Simulation summary

formula & symmetry & case & theory & calculated E_gap [eV] \\
\hline
ScPd6In2 & P-62m & - & LDA & 0.00 \\
Zr2V2C3 & R3m & - & PBEsol & 0.00 \\
CsGaCdCl6 & P312 & - & DD-PBE0 & 6.70 \\
Cr3GaN & Cmcm & on the lattice of Ti3GaN & HSE12s & 0.00 \\